Calculated properties

Al (space group Fm-3m) by r²SCAN (remark: not checked against measurements) => ballistic conductance per area (across the (001) plane) 1.47 ×10¹⁵ S/m², ballistic conductance per area (across the (110) plane) 1.37 ×10¹⁵ S/m², ballistic conductance per area (across the (111) plane) 1.40 ×10¹⁵ S/m², ballistic conductance per area (mean over all planes) 1.41 ×10¹⁵ S/m²
gold (space group Fm3̄m, cubic), sheared along [001] on (110), cell otherwise free to relax by r²SCAN (remark: past the first instability in r2SCAN) => lowest phonon frequency (over a small supercell's wavevectors without the translations, negative if imaginary, at 10.5% shear strain) 0.82 THz, lowest phonon frequency (over a small supercell's wavevectors without the translations, negative if imaginary, at 12.2% shear strain) 0.69 THz
isolated system of one neutral fluorine atom and one neutral bromine atom, spin-polarized (unrestricted), lowest state found by scalar-relativistic r2SCAN (remark: spin-contaminated, so the true ground state's may differ) => net number of unpaired spins (0.45 Å apart) 0.00
amorphous Si3N4 with 4.3 NH2 and 4.3 NH per nm², reaction N-H* + TiCl4 → N-TiCl3* + HCl at a full inhibitor layer of acetylacetone (enol) (bound by Hacac + NH2* → C5H7O2* + NH3; 3.4 per nm²), less one molecule per cell,, 1.16 nm² cell, gas at 10 Pa by transition-state theory on HSE06-D3(BJ)//r2SCAN+rVV10 (remark: not checked against measurements; its edge-sharing tetrahedra may be unusually reactive; one patch of a glass that a learned potential made; the slab has a lower form; with estimated vibrations) => Arrhenius activation energy of the reaction from the adsorbed state (250 °C) 2.01 eV, log10 of the rate constant of the reaction from the adsorbed state in s⁻¹ (250 °C) -6.3, log10 of the reverse rate constant in s⁻¹ (250 °C) 11.5, log10 of the reaction probability per collision (250 °C) -14.4
gas-phase reaction CFCOH → CHF + CO by ωB97M(2)//PBE0-D3(BJ) (remark: not checked against measurements) => reaction enthalpy at 298 K 43.0 kJ/mol
free-standing (1̄11) slab of monoclinic (P21/c) ZrO₂ with 5 cation layers, double-sided HF adsorption, 1 per side per 44 Å² cell by LDA on r2SCAN+rVV10 geometries (remark: not checked against measurements; sensitive to the arrangement of H) => magnitude of the difference between its faces' vacuum levels 0.00 eV
amorphous oxide of Ga and Zn in the atomic ratio 5:1, Zn atom (bonded to 3 O; to 4 O without the defect; 3.40 Å from the defect) at an O vacancy holding two H (charge 0; as two H on metals; the missing O was bonded to 3 Ga; nearest metals Ga at 1.6 Å, Ga at 2.0 Å, Ga at 2.1 Å, Ga at 3.5 Å and Ga at 3.5 Å) by LAK on r2SCAN geometries (remark: such values missed their lab check; a learned potential made the glass) => quadrupole coupling C_Q of ⁶⁷Zn 47.4 MHz
gaseous GeMe2Et⁺, singlet, cation of: ethyldimethylgermanium by ωB97X-D3(BJ) => zero-point energy 3.768 eV
the reaction CH3C(CH)O* + O* → CH3C(C)O* + OH* on Cu(111) by harmonic transition-state theory on RPBE//rev-vdW-DF2 => log10 of the forward rate constant in s⁻¹ (200 °C, per site at unit coverages) 0.9, log10 of the forward rate constant in s⁻¹ (300 °C, per site at unit coverages) 3.0, log10 of the forward rate constant in s⁻¹ (400 °C, per site at unit coverages) 4.5, log10 of the backward rate constant in s⁻¹ (300 °C, per site at unit coverages) 4.9
V_Si near SiO₂/4H-SiC on the polar (0001) and (000-1) faces, in 4H-SiC, 3.8 Å from C-face SiO₂/4H-SiC(0001̄) interface 2, site coordinated by 4 C by r²SCAN (remark: one site in one model; shallow levels aren't counted; the defect moves or rebonds away from this site) => stable charge with the Fermi level at the VBM of 4H-SiC 2 e, stable charge with the Fermi level at the CBM of 4H-SiC -3 e
bare Ir(111) slab, reacted SiBr4 (split into Br2Si (on Ir) and 2 × Br (on Ir)), adsorbate coverage of 0.98 per nm² by r2SCAN on r2SCAN+rVV10 geometries (remark: other products may be lower) => work function with the adsorbate 5.15 eV
YRe₄Si₂ (space group P4₂/mnm, tetragonal), r2SCAN-relaxed structure by r2SCAN + spin-orbit coupling + Boltzmann transport with a constant mean free path (remark: the same calculation in r2SCAN missed its lab check; so anisotropic that a polycrystal's value can lie far from the mean) => ordinary weak-field Hall coefficient at 295 K (negative if electron-like) (field along a) 1.11 ×10⁻¹⁰ m³/C, ordinary weak-field Hall coefficient at 295 K (negative if electron-like) (field along c) 0.296 ×10⁻¹⁰ m³/C, ordinary weak-field Hall coefficient at 295 K (negative if electron-like) (averaged over directions) 0.839 ×10⁻¹⁰ m³/C
HfO₂ (polar orthorhombic Pca2₁) doped with Al on 12.5% of the cation sublattice and charge-balanced by vacancies on 3.12% of O sites, (111) film, ε_xx = ε_yy = 0%, single SQS cell (Hf₂₈Al₄O₆₂) by r2SCAN+rVV10 (remark: a more distorted form of the stress-free polar phase is lower) => mean Bader charge of Al 2.59 e, mean Bader charge of Hf 2.72 e, mean Bader charge of O -1.40 e
clean RuAl(110) slab, C atom (bonded to 3 C, and to Ru of the surface) of intact adsorbed Pt(MeCp)Me3, adsorbate coverage of 1.00 per nm² by RPBE ΔSCF on r2SCAN+rVV10 geometries (remark: not checked against measurements; partly dissociated, with a bond stretched by over 18%; at best metastable, as a reacted form is lower) => core-level C 1s binding-energy shift (relative to C bonded to 3 C and Pt in gaseous Pt(MeCp)Me3, after adding the adsorbate-free surface's work function) -1.66 eV
reaction CH₃C(O)CHC(CH₂)O* + O* → CH₂C(O)CHC(CH₂)O* + OH* on the Pt(111) surface by harmonic transition-state theory on optB88-vdW//rev-vdW-DF2 (remark: the same calculation in rev-vdW-DF2 missed its lab check on barriers; the barrier may be too low, as DFT didn't follow the whole path) => log10 of the forward rate constant in s⁻¹ (200 °C, per site at unit coverages) 2.4, log10 of the forward rate constant in s⁻¹ (300 °C, per site at unit coverages) 4.0, log10 of the forward rate constant in s⁻¹ (400 °C, per site at unit coverages) 5.2, log10 of the backward rate constant in s⁻¹ (300 °C, per site at unit coverages) 4.8
amorphous oxide of Ga and Zn in the atomic ratio 1:1, Zn atom (neighbours O at 1.86, 1.96 and 2.02 Å; nearest metal Zn at 2.99 Å; 2.1 Å from the defect) at an O vacancy (charge +1; the missing O was bonded to 1 Ga and 3 Zn; nearest metals Zn at 1.9 Å, Zn at 1.9 Å, Ga at 2.0 Å, Zn at 2.1 Å and Zn at 3.7 Å) by r²SCAN (remark: a learned potential made the glass; this form is never the stable one in HSE06) => net s spin on the atom (in its PAW sphere) 0.009 electrons, net p spin on the atom (in its PAW sphere) 0.015 electrons, net d spin on the atom (in its PAW sphere) 0.011 electrons
amorphous SiO2 of ordinary density, built by bond switching, reaction Si-O + NH3 → Si-NH2 + H-O of one molecule with one Si-O bond, at one 1.62 Å bond picked as typical, with the attacked Si bonded to 4 O, and the leaving O to 2 Si at an angle of 157° to the bond by PBE0-D3(BJ) on r2SCAN+rVV10 geometries (remark: barely checked against measurements; the glass is a bond-switching model; probably about 0.2 eV too low, to judge by coupled cluster on molecules) => transition-state energy (relative to the free gas and the empty glass) 1.99 eV, activation barrier (from the molecule's lowest state beside the bond) 2.18 eV
Si₄₆N₃₂C₂₆H₂₈ model of a-SiCN:H at 21 at% H, one He atom, TS structure at the bottleneck window of one cell, a ring made up of 9 Si, 5 C and 4 N, centered 1.21 Å from the nearest atom of the guest-free glass, shortest contact r(He···H) = 1.74 Å by r2SCAN+rVV10 (remark: the glass is a bond-switching model; bonds of the glass change) => Bader charge of He -0.05 e, largest displacement of an atom of the glass 0.75 Å, strain energy of the glass 0.35 eV
rhombohedral aluminum fluoride, C(F) by r²SCAN => Bader charge of the C atom (defect charge -3) -3.01 e
SiH2(NHtBu)2 adsorbed on 4H-SiC(0001), with one OH on each top Si atom, non-dissociative adsorption, θ = 0.56 nm⁻² by rev-vdW-DF2//r2SCAN+rVV10 (remark: not checked against measurements; an idealized termination) => adsorption energy (negative if bound) -0.61 eV
dissociation of adsorbed Ta(CO) into adsorbed Ta and adsorbed CO on the Si-terminated TaSi₂(101̄2) surface by rev-vdW-DF2 => Ta-C distance in the transition state (breaking bond) 2.84 Å, magnitude of the transition state's imaginary frequency (rigid slab) 78 cm-1, net Bader charge on the adsorbate in the transition state 0.15 e, zero-point correction to the forward barrier 0.00 eV
InGaZnO₄ in the amorphous phase, O atom (bonded to 1 In, 1 Ga and 2 Zn; 3.80 Å from the defect) at interstitial H (charge -1; as a hydroxyl; nearest metals Ga at 2.3 Å, Ga at 2.4 Å, Zn at 2.4 Å, In at 2.6 Å and Zn at 2.7 Å) by LAK on r2SCAN geometries (remark: such values missed their lab check; a learned potential made the glass; it may ionize in a larger cell; metals trap two of the electrons, and in HSE06 such forms are almost never as stable as charge +1; includes a lasting rearrangement of the glass; the sign means little, as η is near 1) => quadrupole coupling C_Q of ¹⁷O -2.17 MHz
aluminum-substituted tetragonal ZrO₂ (P42/nmc) with a cation doping level of 6.25%, a compensating vacancy concentration of 1.56% of O sites and sequential dopant filling of adjacent cation layers parallel to (010) of the ferroelectric phase, Zr₃₀Al₂O₆₃ cell at its equilibrium lattice parameters by HSE (remark: not checked against measurements) => theoretical band gap (counting any defect levels) 5.65 eV
Mo(NH)Br₂* → MoBr₂* + NH* on the Mo/N-terminated β-Mo₂N(001) surface by harmonic transition-state theory on r2SCAN+rVV10//rev-vdW-DF2 (remark: the same calculation in rev-vdW-DF2 missed its lab check on barriers; the saddle has no imaginary mode on a rigid slab) => log10 of the forward rate constant in s⁻¹ (200 °C) 5.1, log10 of the forward rate constant in s⁻¹ (300 °C) 6.6, log10 of the forward rate constant in s⁻¹ (400 °C) 7.6, log10 of the backward rate constant in s⁻¹ (300 °C, per site at unit coverages) 5.9
germanium (100) surface (2×1) whose dimers each carry one hydrogen atom and one OH group, with all the groups on the same side of the row, adsorbed product of the step O-H* + MoO2Cl2 → O-MoO2Cl* + HCl, adsorbate coverage of 0.78 per nm² by r2SCAN on r2SCAN+rVV10 geometries (remark: the product may have lower forms) => shift of the vacuum level by the adsorbate (relative to the adsorbate-free surface) 0.44 eV
gaseous Co(SiH3)(CO)3, name: tricarbonyl(silyl)cobalt by binary-encounter-Bethe (BEB) theory on Hartree-Fock orbitals with an ωB97M-V threshold (remark: not checked against measurements; its ionization threshold is unsure; Hartree-Fock's electronic state may differ from DFT's) => electron-impact ionization rate coefficient (Maxwellian electrons, kT = 2 eV) 4.8e-16 m³/s, electron-impact ionization rate coefficient (Maxwellian electrons, kT = 3 eV) 2.8e-15 m³/s, electron-impact ionization rate coefficient (Maxwellian electrons, kT = 5 eV) 1.6e-14 m³/s, electron-impact ionization rate coefficient (Maxwellian electrons, kT = 10 eV) 8.2e-14 m³/s
gas-phase ion-pair formation e⁻ + SiBr(NMe2)3 → SiBr(NMe2)2⁺ + NMe2⁻ + e⁻ by PBE0-D3(BJ)//ωB97X-D3(BJ) (remark: not checked against measurements) => thermochemical threshold energy at 0 K 9.40 eV
(010)-oriented 180° domain boundary in polar orthorhombic Hf₀.₅Zr₀.₅O₂, space group Pca2_1, with the tetragonal pattern reversed and the polar layers in register, which is locally Pbca, cations ordered in planes that alternate along a by HSE06 on r2SCAN+rVV10 geometries (remark: not checked against measurements) => theoretical band gap (of a single domain, on the supercell's k-mesh) 5.74 eV, theoretical band gap (with the walls, on the supercell's k-mesh) 5.64 eV, valence band edge relative to a single domain's -0.01 eV, conduction band edge relative to a single domain's -0.12 eV
amorphous oxide with a metal composition of In:Ga:Zn = 2:1:2, O atom (bonded to 2 In and 2 Zn; 3.54 Å from the defect) at an O vacancy (charge 0; the missing O was bonded to 2 In and 2 Zn; nearest metals Zn at 1.6 Å, Zn at 1.7 Å, In at 1.9 Å, In at 2.6 Å and Ga at 3.4 Å) by r²SCAN (remark: such values missed their lab check; a learned potential made the glass; the sign means little, as η is near 1) => quadrupole coupling C_Q of ¹⁷O -1.09 MHz, field-gradient asymmetry η 1
gaseous SiCp, name: (cyclopentadienyl)silicon by binary-encounter-Bethe (BEB) theory on Hartree-Fock orbitals with an ωB97M-V threshold (remark: not checked against measurements) => total electron-impact ionization cross section at 8 eV 0.768 Å², total electron-impact ionization cross section at 10 eV 1.53 Å², total electron-impact ionization cross section at 12 eV 2.83 Å², total electron-impact ionization cross section at 15 eV 4.63 Å², total electron-impact ionization cross section at 20 eV 7.62 Å², total electron-impact ionization cross section at 30 eV 11.8 Å²
an O dangling bond (backed by two Al) near the interface of amorphous Al2O3 on monolayer MoS2, 1.2 Å into the amorphous Al2O3 from interface 1 by HSE06+D3(BJ) (remark: one site in one model) => net spin moment (charge state -1) 0.00 μB, length of the O atom's shortest bond, to Al (charge state -1) 1.705 Å, intrinsic atomic orbital (IAO) charge of the O atom (charge state -1) -0.97 e
surface reaction NH₃_ads → NH₂_ads + H_ads on Mo(110) with 12.5 × 10¹⁴ cm⁻² of preadsorbed CO, lateral cell area: 1.12 nm² by rev-vdW-DF2 => N-H distance in the transition state (breaking bond) 1.41 Å, magnitude of the transition state's imaginary frequency (rigid slab) 1287 cm-1, net Bader charge on the adsorbate in the transition state -0.22 e, zero-point correction to the forward barrier -0.19 eV